At the HISS level, V_O–2H complex near the interface of a-Al2O3 on a-InGaZnO4 (2.0 Å from interface 1 on the amorphous Al2O3 side) (remark: one site in one model; a lower structure may be missing; the passivant doesn't stay bonded at the defect; includes a wider rearrangement of the stack; an unsure charge correction; its depth differs with its charge; not checked against measurements) shows a reaction energy for defect passivation using H2 molecules as source or sink of atoms, Fermi level at the middle of the amorphous InGaZnO4 band gap (exothermic negative) of -3.36 eV.

According to HISS, O vacancy with added H near the amorphous SiO2/amorphous InGaZnO4 interface (3.3 Å from interface 1 on the amorphous InGaZnO4 side) (remark: one site in one model; includes a wider rearrangement of the stack; a lower structure may be missing; the passivant doesn't stay bonded at the defect; its depth differs with its charge; not checked against measurements) has a reaction energy for defect passivation using H2 molecules as source or sink of atoms, Fermi level at the middle of the amorphous InGaZnO4 band gap (exothermic negative) of -1.66 eV.